Computed values

- K2BaMo2O8 (space group R-3m): DFT-r2SCAN V/N 17.1 Å³ per atom
- triclinic Li10Fe9O19 (space group P-1, No. 2): r2SCAN+U crystal density 4.29 g/cm³, signed distance to the hull of all other phases (positive above) 8 meV atom⁻¹